- orthorhombic ScZrGe4(0 1 0) (Amm2, #38), 3.8 Å thick layer: GGA-PBEsol average DOS within approximately ±0.2 eV of the Fermi level 0.400 states/eV per atom
- YGeBi (Cmcm): vdW-DF-cx average DOS within approximately ±0.2 eV of the Fermi level 0.384 states/eV per atom
- orthorhombic V4WRu(1 0 0) (Cmmm, #65), 4.2 Å thick layer: HSE average DOS within approximately ±0.2 eV of the Fermi level 0.796 states/eV per atom
- monoclinic YAu4 (C2/m, #12): HISS average DOS within approximately ±0.2 eV of the Fermi level 0.224 states/eV per atom
- monoclinic In3GaAs2Sb2 (C2/m, #12): HSE average DOS within approximately ±0.2 eV of the Fermi level 0.372 states/eV per atom
- tetragonal Ca3Pd2Au(1 1 0) (P4/mmm, #123), 9.9 Å thick layer: GGA-PBEsol (remark: doubtful) average DOS within approximately ±0.2 eV of the Fermi level 0.323 states/eV per atom
- monoclinic Ni3Te2Se4(1 1 0) (C2/m, #12), 3.6 Å thick layer: r2SCAN+rVV10 (remark: doubtful: the average over energy may be far from the value at the Fermi level itself, and can even change the other way) average DOS within approximately ±0.2 eV of the Fermi level 0.536 states/eV per atom
- Au3Ga2Al, (001) film, about 10 Å thick ({001} on the underlying tetragonal axes), with Cu for the outermost Au: GGA-PBEsol average DOS within approximately ±0.2 eV of the Fermi level 0.235 states/eV per atom
- trigonal CdSb2(0001) (P-3m1, #164), 21.9 Å thick layer: r²SCAN average DOS within approximately ±0.2 eV of the Fermi level 0.565 states/eV per atom
- hexagonal Mg4Ir2GeSi(11-20) (P-6m2, #187), 10.5 Å thick layer: r²SCAN average DOS within approximately ±0.2 eV of the Fermi level 0.423 states/eV per atom
- hexagonal Sr3InO (P6_3/mmc, #194): WC average DOS within approximately ±0.2 eV of the Fermi level 0.775 states/eV per atom
- tetragonal PdAu4Ag4(1 1 0) (I4/mmm, #139), 12.2 Å thick layer: AM05 average DOS within approximately ±0.2 eV of the Fermi level 0.255 states/eV per atom
- tetragonal YZn2Ga2 (I4/mmm, #139): r2SCAN+D3(BJ)-ATM average DOS within approximately ±0.2 eV of the Fermi level 0.214 states/eV per atom
- Hf2CSi (P63/mmc), (11-20) surface, 8.1 Å film: r²SCAN (remark: doubtful) average DOS within approximately ±0.2 eV of the Fermi level 0.530 states/eV per atom
- tetragonal Y2Zn2Al(1 0 0) (P4/mbm, #127), 13.8 Å thick layer: BLYP average DOS within approximately ±0.2 eV of the Fermi level 0.968 states/eV per atom
- tetragonal CaPt2GaSn(1 0 0) (P4/nmm, #129), 8.5 Å thick layer: r2SCAN+SOC average DOS within approximately ±0.2 eV of the Fermi level 0.507 states/eV per atom